orthorhombic SnSiO<sub>4</sub> (C222<sub>1</sub>, orthorhombic), neutral O<sub>i</sub>, simulation box of 24 atoms by r²SCAN -> maximum host-atom displacement 1.024 Å
rhombohedral MgZnO<sub>2</sub> (R-3m, rhombohedral), neutral F<sub>i</sub>, simulation box of 28 atoms by PBEsol -> maximum host-atom displacement 0.977 Å
rock-salt TaC (Fm-3m, cubic), neutral N<sub>i</sub>, simulation box of 32 atoms by PBE -> maximum host-atom displacement 0.255 Å
triclinic Hf<sub>2</sub>ZrSi<sub>3</sub>N<sub>8</sub> (P1, triclinic), neutral V<sub>N</sub> (site 1 of 8), simulation box of 28 atoms by PBEsol -> maximum host-atom displacement 0.305 Å
monoclinic SiGe<sub>3</sub>O<sub>8</sub> (C2, monoclinic), neutral Ge<sub>i</sub>, simulation box of 24 atoms by r²SCAN -> maximum host-atom displacement 1.625 Å
tetragonal Al<sub>3</sub>As<sub>2</sub>Sb (I-4m2, tetragonal), neutral Al<sub>i</sub>, simulation box of 30 atoms by PBEsol -> maximum host-atom displacement 0.190 Å
rhombohedral AgAl (R-3m, rhombohedral), neutral Ag<sub>i</sub>, simulation box of 32 atoms by PBEsol -> maximum host-atom displacement 0.571 Å
triclinic Pb<sub>7</sub>S<sub>5</sub>Te<sub>2</sub> (P-1, triclinic), neutral Cu<sub>i</sub>, simulation box of 28 atoms by PBEsol -> maximum host-atom displacement 0.282 Å
rhombohedral InBP<sub>2</sub> (R3m, rhombohedral), neutral V<sub>P</sub> (4-fold site), simulation box of 28 atoms by PBEsol -> maximum host-atom displacement 0.417 Å
trigonal Ge (P-3m1, trigonal), neutral Ge<sub>i</sub>, simulation box of 36 atoms by PBEsol -> maximum host-atom displacement 0.110 Å
monoclinic Ta<sub>3</sub>NbO<sub>10</sub> (Pm, monoclinic), neutral V<sub>O</sub> (site 7 of 10), simulation box of 28 atoms by r²SCAN -> maximum host-atom displacement 0.953 Å
hexagonal Na<sub>6</sub>HgSb (P-6m2, hexagonal), neutral O<sub>i</sub>, simulation box of 24 atoms by PBEsol -> maximum host-atom displacement 0.273 Å
trigonal GeSi<sub>5</sub> (P3m1, trigonal), neutral F<sub>i</sub>, simulation box of 24 atoms by PBEsol -> maximum host-atom displacement 0.031 Å
zircon-type YAsO4 (I41/amd), neutral Y interstitial, 36-atom cell by PBEsol -> maximum host-atom displacement 0.769 Å
orthorhombic AlSb (Cmc2<sub>1</sub>, orthorhombic), neutral Sb<sub>i</sub>, +1.2% biaxial strain in the (11-20) plane, 32-atom supercell by PBE -> maximum host-atom displacement 1.611 Å
SnSi4Ge5 (I-4m2), neutral Si interstitial, 30-atom cell by r²SCAN -> maximum host-atom displacement 0.152 Å